Relaxed structures from a DFT study of Bi on Mg's site in MgZn3Se4 (P-43m)

They can include metastable forms and reference structures, such as a clean host or a free molecule. Learned potentials proposed many of the starting structures, and made any amorphous part.

A periodic cell (BiMg5Se24Zn18, charge +3), relaxed in r2SCAN:
48
Lattice="-5.7376 -5.7376 5.7376 -5.7376 5.7376 5.7376 -5.7376 0 -11.4751" pbc="T T T"
Zn -8.673 0.102 -8.537
Se -7.201 1.477 -7.191
Zn -8.512 -2.784 -5.821
Mg -5.735 -0.001 -5.698
Zn -8.515 2.807 -5.616
Se -7.216 -1.477 -4.254
Se -10 1.452 -4.271
Se -9.922 -4.196 -4.199
Zn -2.966 -0.118 -2.958
Zn -8.59 -0.003 -2.85
Zn -11.543 -2.787 -2.784
Zn -11.352 2.808 -2.796
Zn -5.74 2.851 -2.847
Se -7.213 -4.258 -1.493
Se -15.667 -1.533 -1.534
Se -9.983 -1.485 -1.476
Se -4.315 -1.457 -1.467
Se -12.924 1.475 -1.481
Se -7.22 1.479 -1.471
Se -10.011 4.285 -1.446
Zn -8.607 -2.892 -0.004
Mg -11.423 0.006 -0.006
Mg -5.79 0.005 0.001
Zn -8.605 2.858 -0.001
Se -7.196 4.284 1.443
Se -9.999 -4.257 1.488
Se -12.896 -1.46 1.458
Se -7.23 -1.488 1.472
Se -1.541 -1.527 1.533
Se -9.991 1.478 1.467
Se -4.289 1.476 1.472
Zn -5.664 -2.791 2.771
Zn -8.623 -0.004 2.845
Zn -11.47 2.849 2.843
Zn -5.851 2.811 2.795
Zn -14.239 -0.122 2.951
Se -7.291 -4.194 4.192
Se -9.999 -1.473 4.251
Se -4.266 -1.467 4.257
Se -7.209 1.451 4.263
Zn -8.684 2.817 5.603
Bi -5.737 -5.718 5.731
Mg -11.477 0.003 5.696
Mg -5.737 0.012 5.733
Zn -8.701 -2.784 5.812
Se -7.208 -1.467 7.209
Se -9.999 1.481 7.18
Zn -8.538 0.095 8.529

A periodic cell (BiMg5Se24Zn18, charge +1), relaxed in r2SCAN:
48
Lattice="-5.7376 -5.7376 5.7376 -5.7376 5.7376 5.7376 -5.7376 0 -11.4751" pbc="T T T"
Se -7.2 1.442 -7.223
Zn -8.553 -2.819 -5.772
Mg -5.73 -0.006 -5.749
Zn -8.56 2.799 -5.698
Se -7.19 -1.454 -4.272
Se -10.012 1.445 -4.275
Se -9.873 -4.143 -4.138
Zn -8.608 -0.014 -2.871
Zn -2.941 -0.048 -2.942
Zn -5.747 2.85 -2.875
Zn -11.505 -2.82 -2.818
Zn -11.433 2.8 -2.819
Se -7.203 -4.255 -1.459
Se -4.288 -1.477 -1.482
Se -10.014 -1.447 -1.455
Se -12.95 1.441 -1.455
Se -7.221 1.467 -1.488
Se -10.009 4.256 -1.465
Zn -8.617 -2.866 -0.009
Mg -11.474 -0.002 0.027
Mg -5.763 -0.002 -0.043
Bi -0.013 -0.001 -0.007
Zn -8.616 2.839 -0.01
Se -10.03 -4.258 1.438
Se -7.22 -1.448 1.439
Se -4.284 1.44 1.436
Se -7.223 4.255 1.45
Se -12.944 -1.481 1.465
Se -10.011 1.468 1.47
Zn -5.724 -2.821 2.8
Zn -5.796 2.802 2.804
Zn -14.288 -0.047 2.923
Zn -8.628 -0.015 2.854
Zn -2.929 0.021 2.9
Zn -11.482 2.854 2.853
Se -7.358 -4.142 4.119
Se -4.153 4.116 4.135
Se -10.046 -1.451 4.254
Se -4.297 -1.477 4.278
Se -7.222 1.448 4.256
Zn -8.684 -2.821 5.75
Mg -11.507 -0.003 5.731
Mg -5.751 0.005 5.729
Zn -8.671 2.804 5.681
Se -7.201 -1.482 7.179
Se -10.032 1.442 7.204
Se -7.344 4.113 7.328
Zn -8.565 0.018 8.555

A periodic cell (BiMg5Se24Zn18, charge -1), relaxed in r2SCAN with forces of up to 0.29 eV/Å left:
48
Lattice="-5.7376 -5.7376 5.7376 -5.7376 5.7376 5.7376 -5.7376 0 -11.4751" pbc="T T T"
Zn -8.577 0.063 -8.55
Se -9.791 4.032 -7.383
Se -9.969 -1.384 -7.157
Se -7.113 1.49 -7.215
Zn -8.59 -2.812 -5.659
Mg -11.474 0.052 -5.734
Mg -5.647 0.087 -5.7
Zn -8.497 2.827 -5.687
Se -7.152 -1.395 -4.276
Se -9.989 1.497 -4.255
Se -9.938 -4.151 -4.205
Se -12.896 -1.39 -4.235
Se -13.148 4.032 -4.049
Zn -11.378 -2.799 -2.853
Zn -8.568 0.023 -2.874
Zn -14.293 0.045 -2.838
Zn -11.426 2.844 -2.783
Zn -2.302 -0.638 -2.3
Se -7.182 1.524 -1.53
Se -9.995 4.308 -1.468
Se -7.24 -4.208 -1.448
Se -4.354 -1.582 -1.429
Se -9.975 -1.375 -1.441
Se -12.944 1.489 -1.398
Mg -5.714 0.064 -0.087
Zn -8.63 2.847 -0.061
Mg -11.484 0.008 0.032
Zn -8.655 -2.831 0.052
Se -7.19 -1.337 1.397
Se -4.169 1.432 1.379
Se -7.169 4.158 1.382
Se -9.941 -4.254 1.502
Se -12.949 -1.428 1.502
Se -10.008 1.488 1.457
Zn -11.396 -2.846 2.794
Zn -11.521 2.846 2.832
Zn -5.694 2.763 2.759
Zn -5.706 -2.67 2.859
Zn -8.604 0.012 2.866
Zn -14.362 0.085 2.87
Se -7.455 -3.826 4.018
Se -10.081 -1.338 4.276
Se -7.213 1.487 4.269
Bi -6.184 5.427 5.302
Zn -8.625 -2.669 5.763
Mg -11.56 0.062 5.762
Zn -8.733 2.755 5.786
Se -10.101 1.419 7.316

A periodic cell (BiMg5Se24Zn18, charge -3), relaxed in r2SCAN with forces of up to 0.16 eV/Å left:
48
Lattice="-5.7376 -5.7376 5.7376 -5.7376 5.7376 5.7376 -5.7376 0 -11.4751" pbc="T T T"
Zn -8.286 0.03 -8.711
Se -9.54 -1.355 -7.201
Se -7.028 1.471 -7.173
Se -10.116 4.223 -7.014
Zn -8.67 2.736 -5.817
Mg -5.612 -0.026 -5.692
Zn -8.5 -2.914 -5.642
Se -10.038 1.261 -4.354
Se -9.973 -4.284 -4.29
Se -7.065 -1.503 -4.2
Se -13.027 -1.451 -4.003
Zn -11.46 2.749 -2.974
Zn -11.367 -2.872 -2.896
Zn -8.566 -0.047 -2.901
Zn -14.439 -0.088 -2.589
Zn -2.788 -0.022 -2.633
Se -7.202 1.491 -1.565
Se -9.955 -1.471 -1.468
Se -10.007 4.163 -1.486
Se -4.284 -1.663 -1.429
Se -12.887 1.438 -1.422
Mg -5.546 0.148 -0.194
Zn -8.56 -2.893 -0.032
Mg -11.452 -0.056 0.012
Zn -8.61 2.768 0.028
Se -7.142 -1.287 1.077
Se -12.997 -1.521 1.393
Se -9.918 -4.252 1.537
Se -9.958 1.319 1.519
Se -7.282 4.155 1.536
Se -4.402 1.375 1.712
Zn -5.337 -2.428 2.567
Zn -11.494 -2.803 2.823
Zn -14.402 -0.042 2.814
Zn -11.434 2.711 2.906
Zn -8.511 -0.32 2.987
Zn -5.799 2.846 3.062
Se -7.036 -2.268 4.147
Se -12.983 1.371 4.266
Se -10.221 -1.496 4.402
Se -7.253 1.346 4.362
Bi -6.905 -4.874 4.999
Mg -5.816 -0.402 5.61
Mg -11.608 -0.026 5.867
Zn -8.596 2.738 5.854
Zn -8.642 -3.054 6.043
Se -7.093 4.196 7.095
Se -10.036 1.378 7.317

A periodic cell (BiMg5Se24Zn18, charge -2, atomic moments summing to 0.6 μB), relaxed in r2SCAN with forces of up to 0.18 eV/Å left:
48
Lattice="-5.7376 -5.7376 5.7376 -5.7376 5.7376 5.7376 -5.7376 0 -11.4751" pbc="T T T"
Zn -8.446 -0.047 -8.651
Se -9.888 -1.384 -7.159
Se -7.103 1.434 -7.215
Se -9.928 4.09 -7.154
Mg -11.462 -0.006 -5.727
Mg -5.652 0.017 -5.709
Zn -8.525 2.776 -5.722
Zn -8.608 -2.91 -5.646
Se -7.156 -1.472 -4.273
Se -9.939 -4.276 -4.187
Se -12.9 -1.391 -4.163
Se -9.96 1.417 -4.238
Se -12.9 4.073 -4.177
Zn -11.376 -2.882 -2.86
Zn -8.55 -0.041 -2.872
Zn -11.44 2.769 -2.794
Zn -14.386 -0.063 -2.715
Zn -2.384 -0.636 -2.384
Se -7.152 1.492 -1.571
Se -9.989 -1.418 -1.451
Se -7.282 -4.233 -1.418
Se -4.346 -1.68 -1.394
Se -12.953 1.436 -1.386
Se -9.981 4.22 -1.445
Mg -5.606 0.115 -0.141
Zn -8.597 2.763 -0.056
Mg -11.486 -0.026 0.034
Zn -8.656 -2.816 0.072
Se -7.173 -1.224 1.283
Se -4.114 1.449 1.412
Se -7.141 4.067 1.38
Se -9.97 -4.278 1.488
Se -12.95 -1.473 1.483
Se -10.026 1.46 1.463
Zn -11.387 -2.815 2.804
Zn -5.656 -2.556 2.817
Zn -14.347 -0.002 2.901
Zn -8.602 0.002 2.873
Zn -11.538 2.795 2.875
Zn -5.608 2.773 2.852
Se -7.678 -3.326 3.771
Se -10.184 -1.234 4.301
Se -7.185 1.448 4.277
Bi -6.441 -5.38 5.083
Zn -8.649 -2.576 5.8
Mg -11.605 0.119 5.864
Zn -8.613 2.745 5.866
Se -10.061 1.443 7.369

A periodic cell (BiMg5Se24Zn18, atomic moments summing to 0.7 μB), relaxed in r2SCAN with forces of up to 0.27 eV/Å left:
48
Lattice="-5.7376 -5.7376 5.7376 -5.7376 5.7376 5.7376 -5.7376 0 -11.4751" pbc="T T T"
Se -7.205 1.398 -7.221
Mg -5.731 -0.031 -5.76
Zn -8.571 -2.843 -5.73
Zn -8.573 2.747 -5.69
Se -7.183 -1.445 -4.246
Se -10.032 1.429 -4.249
Se -9.805 -4.076 -3.976
Zn -5.758 -2.887 -2.855
Zn -2.98 -0.063 -2.927
Zn -8.624 -0.021 -2.854
Zn -11.532 2.844 -2.885
Zn -5.764 2.86 -2.874
Zn -11.539 -2.818 -2.778
Se -4.28 -1.514 -1.463
Se -12.969 1.438 -1.456
Se -7.231 1.47 -1.48
Se -10.027 4.207 -1.462
Se -7.203 -4.264 -1.414
Se -10.029 -1.435 -1.419
Mg -5.759 -0.016 -0.062
Zn -8.631 -2.863 0.011
Mg -11.505 0.009 0.034
Zn -8.633 2.831 0.012
Se -10.063 -4.266 1.431
Se -7.236 -1.426 1.429
Se -4.292 1.399 1.429
Se -12.977 -1.488 1.468
Se -10.033 1.459 1.49
Se -7.235 4.236 1.479
Zn -5.759 -2.825 2.817
Zn -2.863 -0.068 2.823
Zn -5.813 2.737 2.813
Zn -8.645 -0.03 2.873
Zn -14.298 -0.077 2.978
Se -7.5 -4.068 4.052
Se -4.097 3.969 4.069
Se -4.274 -1.493 4.263
Se -10.09 -1.439 4.27
Se -7.252 1.424 4.276
Bi -5.362 -5.328 5.32
Mg -5.727 -0.01 5.706
Zn -8.722 -2.818 5.776
Mg -11.507 0.003 5.785
Zn -8.604 2.85 5.776
Se -7.183 -1.495 7.159
Se -10.024 1.449 7.229
Se -7.209 4.229 7.195
Zn -8.581 -0.032 8.57

A periodic cell (BiMg5Se24Zn18, charge +2, atomic moments summing to 0.7 μB), relaxed in r2SCAN with forces of up to 0.12 eV/Å left:
48
Lattice="-5.7376 -5.7376 5.7376 -5.7376 5.7376 5.7376 -5.7376 0 -11.4751" pbc="T T T"
Se -7.198 1.458 -7.204
Zn -8.518 -2.792 -5.794
Mg -5.726 -0.002 -5.722
Zn -8.524 2.814 -5.656
Se -7.196 -1.459 -4.258
Se -9.996 1.459 -4.274
Se -9.887 -4.151 -4.161
Zn -2.948 -0.069 -2.949
Zn -8.595 -0.005 -2.858
Zn -14.265 0.066 -2.938
Zn -5.741 2.857 -2.856
Zn -11.523 -2.801 -2.791
Zn -11.386 2.811 -2.81
Se -15.62 -1.581 -1.587
Se -7.198 -4.251 -1.47
Se -9.992 -1.464 -1.464
Se -4.291 -1.461 -1.477
Se -12.926 1.464 -1.463
Se -7.217 1.478 -1.476
Se -10.003 4.277 -1.461
Zn -8.606 -2.876 -0.004
Mg -11.441 0.002 0.014
Mg -5.77 0.001 -0.02
Zn -8.605 2.859 -0.004
Se -10.012 -4.251 1.464
Se -12.92 -1.46 1.471
Se -7.22 -1.465 1.457
Se -9.992 1.478 1.47
Se -4.284 1.461 1.457
Se -7.206 4.275 1.454
Se -1.586 -1.58 1.58
Zn -5.686 -2.797 2.783
Zn -5.821 2.811 2.804
Zn -11.47 2.856 2.85
Zn -14.262 -0.067 2.942
Zn -8.616 -0.006 2.852
Zn -2.942 0.064 2.931
Se -7.324 -4.15 4.152
Se -10.015 -1.458 4.253
Se -4.28 -1.474 4.276
Se -7.214 1.459 4.266
Zn -8.683 2.816 5.648
Bi -5.736 -5.736 5.734
Mg -11.485 -0.001 5.717
Mg -5.737 0.015 5.735
Zn -8.693 -2.795 5.789
Se -7.193 -1.476 7.194
Se -10.01 1.46 7.198

A periodic cell (BiMg11Se48Zn36, charge +1), relaxed in r2SCAN:
96
Lattice="5.7376 11.4751 5.7376 5.7376 5.7376 -11.4751 -5.7376 11.4751 -5.7376" pbc="T T T"
Zn 0.04 14.286 -14.271
Se 1.475 15.745 -12.929
Mg 0.006 11.475 -11.475
Zn -2.867 14.341 -11.468
Zn 2.872 14.33 -11.467
Mg -0.001 17.207 -11.46
Zn 2.869 20.079 -11.457
Zn 2.812 8.673 -11.43
Se 4.27 10.021 -9.999
Se 1.469 12.938 -10.011
Se -1.472 15.737 -10.004
Se 4.27 15.733 -10.011
Se 1.468 18.676 -10.005
Se 4.27 21.486 -10.003
Zn -2.79 11.511 -8.671
Zn 0.006 8.603 -8.604
Zn 2.859 11.483 -8.601
Zn 0.012 14.342 -8.62
Zn 5.724 14.328 -8.612
Zn 2.87 17.201 -8.617
Zn 5.724 20.074 -8.61
Zn 2.858 22.934 -8.605
Zn 2.803 5.773 -8.527
Zn 5.698 8.671 -8.535
Se 4.268 7.206 -7.188
Se 1.472 9.999 -7.21
Se 7.212 10.027 -7.177
Se -1.45 12.944 -7.207
Se 4.266 12.937 -7.206
Se 1.477 15.731 -7.219
Se 7.195 15.735 -7.21
Se 4.273 18.667 -7.214
Se 1.463 21.471 -7.205
Se 7.19 21.492 -7.218
Se 4.254 24.397 -7.186
Zn 8.543 14.283 -5.768
Zn -2.797 14.409 -5.777
Mg 0.018 17.208 -5.765
Zn 2.876 20.073 -5.759
Mg 0 5.737 -5.732
Zn -2.797 8.548 -5.698
Zn 2.856 8.604 -5.726
Bi -5.732 11.471 -5.732
Mg 0.016 11.469 -5.739
Mg 5.711 11.47 -5.72
Zn 2.866 14.335 -5.743
Mg 5.731 17.205 -5.737
Se 1.464 7.2 -4.269
Se -1.454 10.007 -4.263
Se 4.256 9.993 -4.261
Se 1.47 12.938 -4.27
Se 7.18 12.925 -4.253
Se 4.269 15.734 -4.275
Se -1.439 15.765 -4.263
Se 1.484 18.663 -4.295
Se 7.205 18.675 -4.269
Se 4.293 21.463 -4.292
Se -4.13 13.094 -4.13
Se 9.864 15.607 -4.117
Zn 0.045 2.936 -2.925
Zn -2.863 5.731 -2.863
Zn 2.875 5.746 -2.879
Zn 0.008 8.592 -2.866
Zn 5.732 8.597 -2.871
Zn 2.858 11.463 -2.867
Zn 0.018 14.342 -2.869
Zn 5.715 14.335 -2.861
Zn 2.869 17.196 -2.879
Zn -0.031 20.021 -2.931
Zn -2.806 11.445 -2.807
Se 1.62 21.345 -1.611
Se 1.476 4.284 -1.468
Se -1.47 7.203 -1.471
Se 4.269 7.199 -1.471
Se 1.464 9.996 -1.468
Se 4.261 12.93 -1.465
Se 1.472 15.749 -1.467
Se -1.468 18.677 -1.468
Se 4.29 18.659 -1.483
Se -1.448 12.957 -1.449
Se 7.183 15.725 -1.445
Mg 0 5.748 0
Zn 2.863 8.591 -0.013
Mg 0 11.459 0
Mg 5.737 11.468 -0.006
Zn 2.865 14.336 -0.013
Mg 0.002 17.207 0.003
Se 1.47 7.203 1.47
Se 4.264 9.998 1.458
Se 1.453 12.947 1.453
Se 7.206 12.938 1.467
Se 4.257 15.754 1.453
Se 1.472 18.68 1.472
Zn 2.813 11.434 2.815
Zn 2.862 5.732 2.862
Se 4.138 13.086 4.138

A periodic cell (BiMg11Se48Zn36, charge -1), relaxed in r2SCAN:
96
Lattice="5.7376 11.4751 5.7376 5.7376 5.7376 -11.4751 -5.7376 11.4751 -5.7376" pbc="T T T"
Zn 0.026 14.318 -14.279
Se 1.488 15.765 -12.952
Mg -0.005 11.498 -11.471
Zn 2.869 14.351 -11.49
Mg 0.006 17.215 -11.484
Zn 2.897 20.105 -11.463
Zn 2.863 8.754 -11.448
Se 1.473 12.95 -10.013
Se -1.462 15.732 -10.026
Se 4.271 15.741 -10.031
Se 1.484 18.68 -10.015
Se 4.287 21.492 -9.988
Se 4.286 10.044 -9.945
Zn 5.817 20.036 -8.683
Zn 5.817 8.617 -8.605
Zn -2.802 11.514 -8.642
Zn 2.838 11.476 -8.589
Zn -0.002 14.332 -8.614
Zn 5.684 14.293 -8.642
Zn 2.894 17.208 -8.613
Zn 0.015 20.075 -8.616
Zn 2.873 22.906 -8.575
Zn 2.831 5.773 -8.541
Se 4.286 7.228 -7.207
Se 1.45 9.994 -7.201
Se 7.219 10.039 -7.162
Se 4.233 12.924 -7.194
Se -1.465 12.967 -7.189
Se 7.1 15.613 -7.157
Se 1.488 15.721 -7.236
Se 4.303 18.681 -7.235
Se 1.464 21.46 -7.18
Se 7.151 21.544 -7.223
Se 4.243 24.404 -7.171
Bi 11.036 16.874 -6.171
Mg 0.009 17.182 -5.793
Zn 2.896 20.053 -5.76
Mg 0.003 5.764 -5.742
Zn -2.806 8.586 -5.712
Zn 2.863 8.594 -5.743
Mg 5.681 11.442 -5.73
Mg -0.005 11.478 -5.731
Zn 8.485 14.209 -5.695
Zn 2.861 14.337 -5.723
Zn -2.864 14.355 -5.658
Mg 5.75 17.223 -5.743
Se 1.464 7.213 -4.266
Se -1.474 10.028 -4.251
Se 4.239 9.983 -4.251
Se 1.463 12.943 -4.253
Se 4.297 15.722 -4.274
Se -1.423 15.778 -4.255
Se 1.538 18.571 -4.348
Se 7.24 18.697 -4.293
Se 4.295 21.477 -4.305
Se 7.125 12.831 -4.2
Se -4.231 12.995 -4.234
Se 9.778 15.532 -4.06
Zn 0.041 19.947 -2.985
Zn 0.031 3.019 -2.869
Zn 2.889 5.738 -2.901
Zn -0.013 8.614 -2.869
Zn -2.867 11.565 -2.87
Zn -2.862 17.203 -2.862
Zn 2.904 17.17 -2.867
Zn 5.747 20.072 -2.898
Zn 2.865 11.471 -2.842
Zn 5.715 14.314 -2.84
Zn 0.013 14.368 -2.839
Se 1.675 21.275 -1.694
Se -1.474 7.201 -1.475
Se 4.283 7.187 -1.505
Se 1.446 10.003 -1.467
Se 1.49 15.754 -1.451
Se -1.469 18.675 -1.468
Se 4.303 18.669 -1.495
Se 1.534 4.309 -1.45
Se 4.242 12.942 -1.433
Se -1.435 12.959 -1.435
Se 7.169 15.739 -1.441
Zn 2.834 8.554 -0.053
Mg -0.01 5.721 -0.009
Mg 0.047 11.523 0.046
Mg 5.735 11.484 0.014
Zn 8.578 14.334 0.011
Mg 0 17.214 -0.001
Zn 2.792 14.298 0.08
Se 4.32 9.875 1.363
Se 4.255 15.804 1.414
Se 1.46 7.182 1.46
Se 1.534 12.859 1.533
Se 7.183 12.96 1.505
Se 1.463 18.706 1.463
Zn 2.859 17.21 2.856
Zn 3.427 10.794 3.427
Se 4.036 13.315 4.034

A periodic cell (BiMg11Se48Zn36, atomic moments summing to 0.7 μB), relaxed in r2SCAN:
96
Lattice="5.7376 11.4751 5.7376 5.7376 5.7376 -11.4751 -5.7376 11.4751 -5.7376" pbc="T T T"
Se 1.649 18.893 -15.458
Zn 2.918 17.171 -14.243
Se 4.263 12.936 -12.936
Se 1.456 15.727 -12.921
Se 4.304 18.701 -12.902
Se 4.246 24.414 -12.928
Mg -0.004 11.518 -11.496
Mg 5.73 11.472 -11.467
Zn 2.86 14.329 -11.466
Mg -0.006 17.211 -11.462
Mg 5.736 17.194 -11.468
Zn 2.871 20.095 -11.457
Mg 5.736 22.962 -11.469
Zn 2.762 8.675 -11.421
Se 4.251 10.016 -9.99
Se 1.461 12.944 -9.995
Se 7.2 12.937 -10.003
Se -1.478 15.737 -9.997
Se 4.268 15.728 -10.006
Se 1.467 18.682 -10.003
Se 4.262 21.502 -9.998
Se 7.191 24.421 -9.983
Zn 8.518 17.172 -8.653
Zn 2.846 11.478 -8.588
Zn 8.594 11.473 -8.594
Zn -0.013 14.335 -8.599
Zn 5.727 14.327 -8.599
Zn 2.87 17.203 -8.618
Zn 5.723 20.087 -8.616
Zn 2.854 22.963 -8.599
Zn 5.693 25.855 -8.625
Zn 5.672 8.678 -8.493
Se 9.743 18.879 -7.381
Se 4.241 7.196 -7.18
Se 1.455 10.003 -7.195
Se -1.478 12.936 -7.193
Se 4.256 12.939 -7.197
Se 1.475 15.727 -7.222
Se 7.192 15.722 -7.198
Se 4.275 18.67 -7.222
Se 1.462 21.48 -7.206
Se 7.167 21.521 -7.223
Se 4.252 24.435 -7.205
Se 7.2 10.056 -7.145
Bi -5.323 11.876 -6.132
Mg 0.035 5.741 -5.751
Mg 0.018 17.209 -5.778
Zn 2.884 20.079 -5.762
Zn 2.852 8.603 -5.722
Mg -0.006 11.472 -5.724
Mg 5.718 11.506 -5.694
Zn 2.858 14.337 -5.731
Zn -2.826 14.39 -5.717
Zn 8.628 14.375 -5.69
Mg 5.737 17.21 -5.738
Se 1.466 7.205 -4.252
Se -1.478 10 -4.257
Se 4.256 10.005 -4.259
Se 1.459 12.944 -4.258
Se 7.199 12.959 -4.253
Se 4.27 15.732 -4.274
Se -1.427 15.795 -4.256
Se 10.03 15.778 -4.291
Se 1.49 18.647 -4.324
Se 7.2 18.664 -4.25
Se 4.316 21.475 -4.321
Zn 2.861 5.728 -2.86
Zn -0.009 8.594 -2.862
Zn 5.731 8.603 -2.868
Zn 2.856 11.469 -2.861
Zn 5.728 14.339 -2.854
Zn 0.01 14.364 -2.857
Zn 2.872 17.203 -2.884
Zn 8.629 17.166 -2.882
Zn -0.051 19.973 -2.937
Zn 5.738 20.078 -2.876
Zn 2.917 22.933 -2.915
Se 1.66 21.204 -1.675
Se 1.46 4.263 -1.457
Se 4.263 7.203 -1.473
Se 1.461 9.996 -1.467
Se 4.259 12.936 -1.461
Se 7.207 15.731 -1.463
Se 1.471 15.764 -1.466
Se 4.306 18.645 -1.488
Zn 2.858 8.592 -0.006
Mg 5.733 11.469 0.005
Zn 8.593 14.337 0.007
Zn 2.864 14.353 -0.012
Zn 2.921 19.983 0.04
Se 1.437 12.96 1.434
Se 4.26 15.788 1.423
Se 4.256 9.996 1.467
Se 7.196 12.936 1.482
Zn 5.72 14.391 2.825
Zn 2.866 17.212 2.865

A periodic cell (BiMg11Se48Zn36, charge +2, atomic moments summing to 0.7 μB), relaxed in r2SCAN:
96
Lattice="5.7376 11.4751 5.7376 5.7376 5.7376 -11.4751 -5.7376 11.4751 -5.7376" pbc="T T T"
Zn 0.074 14.273 -14.263
Se 1.472 15.747 -12.92
Mg -0.001 11.483 -11.472
Zn 2.881 14.34 -11.451
Zn -2.847 14.363 -11.463
Mg -0.001 17.218 -11.45
Zn 2.868 20.08 -11.452
Zn 2.786 8.693 -11.401
Se 4.268 10.032 -10.006
Se 1.468 12.944 -10.01
Se -1.466 15.75 -9.994
Se 4.269 15.751 -10.005
Se 1.468 18.685 -10.001
Se 4.27 21.485 -10.005
Zn -2.782 11.548 -8.682
Zn 0.011 8.626 -8.583
Zn 2.862 11.5 -8.593
Zn 5.715 14.337 -8.616
Zn 0.031 14.366 -8.619
Zn 2.865 17.212 -8.612
Zn 5.718 20.078 -8.605
Zn 2.863 22.937 -8.611
Zn 2.794 5.81 -8.52
Zn 5.662 8.688 -8.524
Se 4.264 7.214 -7.18
Se 1.482 10.012 -7.205
Se 7.215 10.019 -7.192
Se 4.27 12.947 -7.203
Se -1.439 12.951 -7.213
Se 1.478 15.749 -7.206
Se 7.183 15.748 -7.209
Se 4.266 18.681 -7.21
Se 1.467 21.485 -7.213
Se 7.193 21.494 -7.217
Se 4.256 24.416 -7.201
Zn 8.52 14.268 -5.812
Zn -2.783 14.427 -5.817
Mg 0.01 17.218 -5.752
Zn 2.869 20.087 -5.763
Mg 0.004 5.745 -5.738
Zn -2.788 8.534 -5.662
Zn 2.857 8.627 -5.709
Mg 0.027 11.48 -5.739
Mg 5.723 11.479 -5.729
Zn 2.868 14.343 -5.742
Mg 5.714 17.217 -5.735
Se 1.467 7.206 -4.271
Se -1.442 10.008 -4.267
Se 4.269 10.01 -4.261
Se 1.475 12.947 -4.271
Se 7.194 12.944 -4.255
Se 4.263 15.747 -4.271
Se -1.453 15.756 -4.262
Se 1.483 18.682 -4.281
Se 7.189 18.685 -4.263
Se 4.28 21.471 -4.278
Se -4.147 13.064 -4.15
Se 9.898 15.638 -4.162
Zn 0.073 2.955 -2.95
Zn -0.071 20.009 -2.952
Zn 2.884 5.763 -2.876
Zn 0.027 8.602 -2.856
Zn 5.733 8.606 -2.871
Zn 2.865 11.474 -2.873
Zn 0.024 14.342 -2.871
Zn 5.712 14.35 -2.868
Zn 2.863 17.199 -2.875
Zn -2.843 5.741 -2.842
Zn -2.783 11.403 -2.786
Se 1.579 21.377 -1.575
Se 1.469 4.295 -1.471
Se -1.465 7.225 -1.466
Se 4.274 7.21 -1.468
Se 1.472 10.014 -1.468
Se 4.266 12.944 -1.472
Se -1.457 12.962 -1.458
Se 1.47 15.748 -1.468
Se 7.197 15.734 -1.458
Se -1.472 18.667 -1.473
Se 4.274 18.678 -1.481
Bi -0.002 0.022 -0.001
Mg 0.001 5.768 0
Zn 2.86 8.599 -0.022
Mg 0 11.467 -0.001
Mg 5.74 11.48 -0.023
Zn 2.87 14.341 -0.02
Mg 0.002 17.2 0.002
Se 4.267 10.01 1.446
Se 1.469 7.222 1.469
Se 7.212 12.948 1.452
Se 1.456 12.961 1.456
Se 4.258 15.756 1.455
Se 1.477 18.666 1.477
Zn 2.849 5.738 2.847
Zn 2.783 11.402 2.783
Se 4.145 13.068 4.146

A periodic cell (BiMg5Se24Zn18, charge +2, net moment 1 μB), relaxed in HSE06:
48
Lattice="-5.7376 -5.7376 5.7376 -5.7376 5.7376 5.7376 -5.7376 0 -11.4751" pbc="T T T"
Se -7.196 1.463 -7.197
Zn -8.521 -2.796 -5.795
Mg -5.727 0.001 -5.718
Zn -8.533 2.813 -5.651
Se -7.196 -1.458 -4.261
Se -10.005 1.45 -4.275
Se -9.9 -4.171 -4.173
Zn -2.95 -0.073 -2.949
Zn -8.594 -0.001 -2.859
Zn -14.275 0.071 -2.933
Zn -5.738 2.855 -2.857
Zn -11.521 -2.798 -2.793
Zn -11.382 2.814 -2.808
Se -15.638 -1.571 -1.573
Se -7.198 -4.254 -1.47
Se -9.993 -1.46 -1.462
Se -4.298 -1.458 -1.47
Se -12.921 1.463 -1.463
Se -7.211 1.475 -1.475
Se -10.005 4.281 -1.448
Zn -8.605 -2.876 -0.004
Mg -11.439 0.005 0.013
Mg -5.772 0.004 -0.019
Zn -8.604 2.851 -0.003
Se -7.204 4.28 1.443
Se -10.011 -4.254 1.463
Se -12.913 -1.459 1.464
Se -7.219 -1.461 1.457
Se -9.998 1.475 1.468
Se -4.288 1.462 1.455
Se -1.57 -1.569 1.565
Zn -5.689 -2.798 2.786
Zn -5.826 2.813 2.801
Zn -14.26 -0.073 2.942
Zn -8.617 0 2.853
Zn -2.933 0.071 2.926
Zn -11.47 2.855 2.85
Se -7.311 -4.171 4.166
Se -10.015 -1.457 4.256
Se -4.276 -1.467 4.272
Se -7.204 1.451 4.268
Zn -8.676 2.814 5.643
Mg -11.484 0.002 5.714
Mg -5.737 0.009 5.735
Zn -8.69 -2.796 5.788
Se -7.197 -1.468 7.197
Se -10.013 1.465 7.191
Bi -11.474 0 11.471
